crystal  system  method  length of the O–P bond at the defect center in a supercell of 64 lattice sites with single-k-point sampling [Å]
Ge  interstitial O atom adjacent to a substitutional P dopant, expt. lattice, q = +1, sym. Cs  HSE06  1.563